DFT results

Ni2SeTe2 (P-1, triclinic)
functional: PBEsol
D(E) averaged from about 0.2 eV below to about 0.2 eV above E_F: 0.607 states/eV per atom

Ti5WCo4 (P4/mmm, tetragonal)
functional: r²SCAN+rVV10
D(E) averaged from about 0.2 eV below to about 0.2 eV above E_F: 0.965 states/eV per atom

Ca3Ag2 (P4/mbm), (101) surface, 11.4 Å film
functional: MS0
D(E) averaged from about 0.2 eV below to about 0.2 eV above E_F: 0.662 states/eV per atom

Sc5CuZn4(101) surface (P4/mmm, tetragonal), film 9.6 angstroms in thickness
functional: optPBE-vdW
D(E) averaged from about 0.2 eV below to about 0.2 eV above E_F: 1.081 states/eV per atom

Mg4RhNi (I422), (100) surface, 9.3 Å film
functional: PBEsol
remark: doubtful
D(E) averaged from about 0.2 eV below to about 0.2 eV above E_F: 0.476 states/eV per atom

Hf2IrCo2, (100) surface slab, with a thickness of about 10 Å, orientation given in the ordered crystal's own axes
functional: PBEsol
D(E) averaged from about 0.2 eV below to about 0.2 eV above E_F: 1.033 states/eV per atom
spin polarization near the Fermi level: -28.43 %
largest local spin magnetic moment μ_spin: 1.359 Bohr magnetons

MoPt5(10-10) surface (P-62m, hexagonal), film 8.3 angstroms in thickness
functional: HSE06
D(E) averaged from about 0.2 eV below to about 0.2 eV above E_F: 0.791 states/eV per atom

Zr4GeC2As(11-20) surface (P-6m2, hexagonal), film 5.0 angstroms in thickness
functional: r²SCAN
D(E) averaged from about 0.2 eV below to about 0.2 eV above E_F: 0.393 states/eV per atom

MnFe5Ni6(100) surface (C2/m, monoclinic), film 6.1 angstroms in thickness
functional: r²SCAN
D(E) averaged from about 0.2 eV below to about 0.2 eV above E_F: 0.826 states/eV per atom
spin polarization near the Fermi level: -67.23 %
largest local spin magnetic moment μ_spin: 3.565 Bohr magnetons

AgSnBi(10-11) surface (R-3m, rhombohedral), film 11.5 angstroms in thickness
functional: PBEsol+D3(BJ)
D(E) averaged from about 0.2 eV below to about 0.2 eV above E_F: 0.429 states/eV per atom

Zr4IrGa(100) surface (I422, tetragonal), film 13.2 angstroms in thickness
functional: HSE06
D(E) averaged from about 0.2 eV below to about 0.2 eV above E_F: 0.728 states/eV per atom

Ta2RuFe3(10-10) surface (P6_3/mmc, hexagonal), film 4.1 angstroms in thickness
functional: PBEsol
D(E) averaged from about 0.2 eV below to about 0.2 eV above E_F: 1.273 states/eV per atom
spin polarization near the Fermi level: -29.51 %
largest local spin magnetic moment μ_spin: 2.381 Bohr magnetons

NaCl-type NpTe(110) surface, film 4.3 angstroms in thickness
functional: r²SCAN
D(E) averaged from about 0.2 eV below to about 0.2 eV above E_F: 1.022 states/eV per atom
spin polarization near the Fermi level: 99.35 %
largest local spin magnetic moment μ_spin: 4.396 Bohr magnetons

NbSi2C3 (Imm2), (010) surface, 9.7 Å film
functional: r²SCAN+SOC
D(E) averaged from about 0.2 eV below to about 0.2 eV above E_F: 0.252 states/eV per atom

Li8Pb3(110) surface (C2/m, monoclinic), film 4.0 angstroms in thickness
functional: r²SCAN
D(E) averaged from about 0.2 eV below to about 0.2 eV above E_F: 0.188 states/eV per atom

Hf2ZrN2(11-20) surface (R3m, rhombohedral), film 6.4 angstroms in thickness
functional: PBEsol
D(E) averaged from about 0.2 eV below to about 0.2 eV above E_F: 0.805 states/eV per atom

Cr2Rh3 (I4/mmm, tetragonal)
functional: HISS
D(E) averaged from about 0.2 eV below to about 0.2 eV above E_F: 0.576 states/eV per atom

Hf2Zr2TiN5(110) surface (I4mm, tetragonal), film 4.5 angstroms in thickness
functional: HSE06
D(E) averaged from about 0.2 eV below to about 0.2 eV above E_F: 0.374 states/eV per atom

Mg2Ag3In(010) surface (Cmmm, orthorhombic), film 6.9 angstroms in thickness
functional: r²SCAN
D(E) averaged from about 0.2 eV below to about 0.2 eV above E_F: 0.340 states/eV per atom

Ti2ZnGe3, (110) surface slab, about 8 Å thick, orientation given in the ordered crystal's axes, with manganese in place of the outermost titanium
functional: PBEsol
D(E) averaged from about 0.2 eV below to about 0.2 eV above E_F: 0.578 states/eV per atom
spin polarization near the Fermi level: -8.95 %
largest local spin magnetic moment μ_spin: 2.847 Bohr magnetons

AgCu3In(001) surface (P-1, triclinic), film 6.1 angstroms in thickness
functional: N12
remark: doubtful
D(E) averaged from about 0.2 eV below to about 0.2 eV above E_F: 0.375 states/eV per atom

IrAl3(0001) surface (P6_3/mmc, hexagonal), film 15.5 angstroms in thickness
functional: r²SCAN+rVV10
D(E) averaged from about 0.2 eV below to about 0.2 eV above E_F: 0.420 states/eV per atom

ordered Zr0.75Ti0.25Te2 (R-3m, rhombohedral), atomically thin sheet, thickness of 2 layers
functional: r²SCAN+SOC
remark: doubtful
D(E) averaged from about 0.2 eV below to about 0.2 eV above E_F: 0.247 states/eV per atom

MnPd4Al5 (P4/mmm), (110) surface, 8.5 Å film
functional: PBEsol
D(E) averaged from about 0.2 eV below to about 0.2 eV above E_F: 0.466 states/eV per atom
largest local spin magnetic moment μ_spin: 2.998 Bohr magnetons